When MgZn$_{3}$W$_{4}$O$_{16}$ (magnesium zinc tungsten oxide) (No. 3) is calculated with DFT (r2SCAN), the band center of the strongest IR absorption is 553 cm^-1, the integrated intensity of the strongest infrared absorption band is 5272 km/mol, the combined IR intensity of all vibrational modes is 23432 km/mol and the highest polar longitudinal optical phonon frequency is 912 cm^-1. We ran DFT (r2SCAN) on Ba2BiNbO6 (C2/m) and found that its band center of the strongest IR absorption is 41 cm^-1, its integrated intensity of the strongest infrared absorption band is 3450 km/mol, its combined IR intensity of all vibrational modes is 18451 km/mol and its highest polar longitudinal optical phonon frequency is 648 cm^-1. We ran DFT (r2SCAN) on NaHSO$_{4}$ (No. 14) and found that its band center of the strongest IR absorption is 3186 cm^-1, its integrated intensity of the strongest infrared absorption band is 1114 km/mol, its combined IR intensity of all vibrational modes is 4339 km/mol and its highest polar longitudinal optical phonon frequency is 3235 cm^-1. When Ag4SiO4 (P42/n) is calculated with DFT (r2SCAN), the band center of the strongest IR absorption is 867 cm^-1, the integrated intensity of the strongest infrared absorption band is 2481 km/mol, the combined IR intensity of all vibrational modes is 4493 km/mol and the highest polar longitudinal optical phonon frequency is 920 cm^-1. When PbZrS$_{3}$ (lead zirconium sulfide) (No. 62) is calculated with DFT (r2SCAN), the band center of the strongest IR absorption is 154 cm^-1, the integrated intensity of the strongest infrared absorption band is 1517 km/mol, the combined IR intensity of all vibrational modes is 3232 km/mol and the highest polar longitudinal optical phonon frequency is 339 cm^-1. When LiPdAlF$_{6}$ (lithium palladium aluminum fluoride) (No. 163) is calculated with r2SCAN and HSE06, the band center of the strongest IR absorption is 577 cm^-1, the integrated intensity of the strongest infrared absorption band is 790 km/mol, the combined IR intensity of all vibrational modes is 3038 km/mol and the highest polar longitudinal optical phonon frequency is 712 cm^-1. When BiIn3S6 (P21/m) is calculated with r2SCAN+rVV10 and r2SCAN, the band center of the strongest IR absorption is 99 cm^-1, the integrated intensity of the strongest infrared absorption band is 1555 km/mol, the combined IR intensity of all vibrational modes is 5571 km/mol and the highest polar longitudinal optical phonon frequency is 353 cm^-1. When Mg$_{2}$ZnN$_{2}$ (magnesium zinc nitride) (No. 139) is calculated with DFT (r2SCAN), the band center of the strongest IR absorption is 360 cm^-1, the integrated intensity of the strongest infrared absorption band is 2124 km/mol, the combined IR intensity of all vibrational modes is 3915 km/mol and the highest polar longitudinal optical phonon frequency is 823 cm^-1. When half-Heusler YNiBi is calculated with DFT (r2SCAN), the band center of the strongest IR absorption is 180 cm^-1, the integrated intensity of the strongest infrared absorption band is 337 km/mol, the combined IR intensity of all vibrational modes is 359 km/mol and the highest polar longitudinal optical phonon frequency is 192 cm^-1. When SrLaCuTe$_{2}$Se (No. 63) is calculated with r2SCAN+rVV10 and r2SCAN, the band center of the strongest IR absorption is 129 cm^-1, the integrated intensity of the strongest infrared absorption band is 383 km/mol, the combined IR intensity of all vibrational modes is 1132 km/mol and the highest polar longitudinal optical phonon frequency is 200 cm^-1. We ran r2SCAN+rVV10 and r2SCAN on Na$_{3}$DyCl$_{6}$ (sodium dysprosium chloride) (No. 14) and found that its band center of the strongest IR absorption is 231 cm^-1, its integrated intensity of the strongest infrared absorption band is 155 km/mol, its combined IR intensity of all vibrational modes is 1504 km/mol and its highest polar longitudinal optical phonon frequency is 300 cm^-1. When C-type Gd$_{2}$O$_{3}$ is calculated with DFT (PBEsol), the band center of the strongest IR absorption is 259 cm^-1, the integrated intensity of the strongest infrared absorption band is 1679 km/mol, the combined IR intensity of all vibrational modes is 4223 km/mol and the highest polar longitudinal optical phonon frequency is 568 cm^-1. When In$_{5}$P$_{3}$S$_{3}$ (No. 25) is calculated with r2SCAN+rVV10 and r2SCAN, the band center of the strongest IR absorption is 304 cm^-1, the integrated intensity of the strongest infrared absorption band is 994 km/mol, the combined IR intensity of all vibrational modes is 3857 km/mol and the highest polar longitudinal optical phonon frequency is 380 cm^-1. We ran r2SCAN+rVV10 and r2SCAN on AgAlP2Se6 (C2) and found that its band center of the strongest IR absorption is 242 cm^-1, its integrated intensity of the strongest infrared absorption band is 628 km/mol, its combined IR intensity of all vibrational modes is 2310 km/mol and its highest polar longitudinal optical phonon frequency is 481 cm^-1. When BaYCuTe$_{2}$S (No. 63) is calculated with r2SCAN+rVV10 and r2SCAN, the band center of the strongest IR absorption is 234 cm^-1, the integrated intensity of the strongest infrared absorption band is 459 km/mol, the combined IR intensity of all vibrational modes is 1578 km/mol and the highest polar longitudinal optical phonon frequency is 275 cm^-1. When BaRhSbO$_{6}$ (No. 149) is calculated with r2SCAN and HSE06, the band center of the strongest IR absorption is 419 cm^-1, the integrated intensity of the strongest infrared absorption band is 2931 km/mol, the combined IR intensity of all vibrational modes is 6715 km/mol and the highest polar longitudinal optical phonon frequency is 680 cm^-1. We ran DFT (r2SCAN) on calcite (CaCO$_{3}$) and found that its band center of the strongest IR absorption is 1412 cm^-1, its integrated intensity of the strongest infrared absorption band is 2899 km/mol, its combined IR intensity of all vibrational modes is 3814 km/mol and its highest polar longitudinal optical phonon frequency is 1560 cm^-1. We ran r2SCAN+rVV10 and r2SCAN on MgCdSe2 (Cm) and found that its band center of the strongest IR absorption is 286 cm^-1, its integrated intensity of the strongest infrared absorption band is 195 km/mol, its combined IR intensity of all vibrational modes is 877 km/mol and its highest polar longitudinal optical phonon frequency is 322 cm^-1. We ran DFT (r2SCAN) on HoCuS2 (Pnma) and found that its band center of the strongest IR absorption is 194 cm^-1, its integrated intensity of the strongest infrared absorption band is 513 km/mol, its combined IR intensity of all vibrational modes is 1446 km/mol and its highest polar longitudinal optical phonon frequency is 370 cm^-1. When Rb$_{2}$Sn(IO$_{3}$)$_{6}$ (No. 148) is calculated with DFT (r2SCAN), the band center of the strongest IR absorption is 697 cm^-1, the integrated intensity of the strongest infrared absorption band is 6347 km/mol, the combined IR intensity of all vibrational modes is 16974 km/mol and the highest polar longitudinal optical phonon frequency is 834 cm^-1. When Cs6OCl4 (R-3c) is calculated with r2SCAN+rVV10 and r2SCAN, the band center of the strongest IR absorption is 218 cm^-1, the integrated intensity of the strongest infrared absorption band is 554 km/mol, the combined IR intensity of all vibrational modes is 1908 km/mol and the highest polar longitudinal optical phonon frequency is 263 cm^-1. When HgCdTe$_{2}$ (mercury cadmium telluride) (No. 122) is calculated with r2SCAN+rVV10 and r2SCAN, the band center of the strongest IR absorption is 124 cm^-1, the integrated intensity of the strongest infrared absorption band is 241 km/mol, the combined IR intensity of all vibrational modes is 561 km/mol and the highest polar longitudinal optical phonon frequency is 160 cm^-1. We ran r2SCAN+rVV10 and r2SCAN on vacancy-ordered double perovskite Rb$_{2}$PdCl$_{6}$ (No. 225) and found that its band center of the strongest IR absorption is 341 cm^-1, its integrated intensity of the strongest infrared absorption band is 365 km/mol, its combined IR intensity of all vibrational modes is 530 km/mol and its highest polar longitudinal optical phonon frequency is 352 cm^-1. We ran r2SCAN+rVV10 and r2SCAN on Bi2OSe2 (P4/nmm) and found that its band center of the strongest IR absorption is 81 cm^-1, its integrated intensity of the strongest infrared absorption band is 1850 km/mol, its combined IR intensity of all vibrational modes is 5454 km/mol and its highest polar longitudinal optical phonon frequency is 480 cm^-1. We ran r2SCAN+U and HSE06 on hexagonal YFeO$_{3}$ (No. 194) and found that its band center of the strongest IR absorption is 336 cm^-1, its integrated intensity of the strongest infrared absorption band is 2592 km/mol, its combined IR intensity of all vibrational modes is 4558 km/mol and its highest polar longitudinal optical phonon frequency is 729 cm^-1. When V$_{4}$SiSe$_{4}$S$_{4}$ (No. 216) is calculated with r2SCAN+U and PBEsol+U, the band center of the strongest IR absorption is 382 cm^-1, the integrated intensity of the strongest infrared absorption band is 462 km/mol, the combined IR intensity of all vibrational modes is 2212 km/mol and the highest polar longitudinal optical phonon frequency is 420 cm^-1. We ran r2SCAN+rVV10 and r2SCAN on Ca$_{2}$PI (No. 166) and found that its band center of the strongest IR absorption is 260 cm^-1, its integrated intensity of the strongest infrared absorption band is 1188 km/mol, its combined IR intensity of all vibrational modes is 1651 km/mol and its highest polar longitudinal optical phonon frequency is 339 cm^-1. When V2SiO4 (Fd-3m) is calculated with r2SCAN+U and HSE06, the band center of the strongest IR absorption is 835 cm^-1, the integrated intensity of the strongest infrared absorption band is 3102 km/mol, the combined IR intensity of all vibrational modes is 4824 km/mol and the highest polar longitudinal optical phonon frequency is 946 cm^-1. We ran DFT (r2SCAN) on Li$_{2}$In$_{2}$SiS$_{6}$ (No. 9) and found that its band center of the strongest IR absorption is 535 cm^-1, its integrated intensity of the strongest infrared absorption band is 528 km/mol, its combined IR intensity of all vibrational modes is 4228 km/mol and its highest polar longitudinal optical phonon frequency is 575 cm^-1. When Ag2InBS4 (I-4) is calculated with DFT (r2SCAN), the band center of the strongest IR absorption is 595 cm^-1, the integrated intensity of the strongest infrared absorption band is 1298 km/mol, the combined IR intensity of all vibrational modes is 2736 km/mol and the highest polar longitudinal optical phonon frequency is 621 cm^-1. We ran r2SCAN+rVV10 and HSE06 on C$_{16}$H$_{14}$FeN$_{6}$S$_{4}$ (No. 2) and found that its band center of the strongest IR absorption is 3331 cm^-1, its integrated intensity of the strongest infrared absorption band is 3337 km/mol, its combined IR intensity of all vibrational modes is 12269 km/mol and its highest polar longitudinal optical phonon frequency is 3347 cm^-1. We ran DFT (r2SCAN) on scheelite-type LiBiF$_{4}$ and found that its band center of the strongest IR absorption is 194 cm^-1, its integrated intensity of the strongest infrared absorption band is 735 km/mol, its combined IR intensity of all vibrational modes is 2260 km/mol and its highest polar longitudinal optical phonon frequency is 551 cm^-1.